Calculated properties

compound; system; functional; remark; result
HfO2 in the tetragonal P42/nmc phase with 12.5% cerium substitution on the cation sublattice; ε_xx = ε_yy = -2% referred to the polar phase's (111) plane, this phase's own lowest-energy orientation, one SQS realization, Hf28Ce4O64; r2SCAN+rVV10; the tetragonal cell is distorted, and is tetragonal only on average; "mean q_B(Ce) 2.41 e; mean q_B(Hf) 2.73 e; mean q_B(O) -1.34 e"
polar orthorhombic (Pca21) ZrO2 with Ce on 6.25% of the cation sites; clamped to the polar phase's (001) plane at -1% biaxial strain, in its own lowest orientation, one quasi-random Zr30Ce2O64 cell; r2SCAN+rVV10; -; "mean q_B(Ce) 2.41 e; mean q_B(Zr) 2.69 e; mean q_B(O) -1.34 e"
polar Pca2₁ phase of HfO2 with 6.25 cat.% Ce; ε_xx = ε_yy = +2% referred to the polar phase's (111) plane, this phase's own lowest-energy orientation, one SQS realization, Hf30Ce2O64; r2SCAN+rVV10; -; "mean q_B(Ce) 2.42 e; mean q_B(Hf) 2.73 e; mean q_B(O) -1.36 e"
Ce-doped m-Hf0.5Zr0.5O2 (P21/c), 12.5 cat% Ce; ε_xx = ε_yy = +2% referred to the polar phase's (001) plane, this phase's own lowest-energy orientation, one SQS realization, Hf14Zr14Ce4O64; r2SCAN+rVV10; -; "mean q_B(Ce) 2.41 e; mean q_B(Hf) 2.72 e; mean q_B(Zr) 2.68 e; mean q_B(O) -1.33 e"